Compound & Symmetry & Case & Method & Result \\
\hline
(0 0 1)-oriented ScAu2Si surface & #63 & 13.9 Å thick layer & BEEF-vdW & work function 4.92 eV \\
Ta3TiPt2Al6 & #156 & - & DFT (PBEsol) & formation enthalpy -0.63 eV/atom \\
Be12W & #139 & neutral H_i, tungsten-rich, 52 atoms/cell & MACE-MPA-0 (machine-learned potential) & energy of formation 0.72 eV \\
(1 1 0)-oriented Ag2Cu7 surface & #139 & 7.7 Å thick layer & DFT (PBEsol) & computed Eg 0.00 eV \\
SnTaO3 & #5 & - & HSE12 & computed lowest direct band-gap energy E_dir 0.333 eV \\
RuPt & #166 & - & BLYP & average DOS within approximately ±0.4 eV of the Fermi level 1.303 states/eV per atom \\
(1 1 0)-oriented Hg2InSe surface & #12 & 7.8 Å thick layer & DFT (PBEsol) & computed Eg 0.58 eV \\
HfTiMoSi6 & #3 & W_Hf, 1 in every 4 substituted & r2SCAN+SOC & average DOS within approximately ±0.4 eV of the Fermi level 0.276 states/eV per atom \\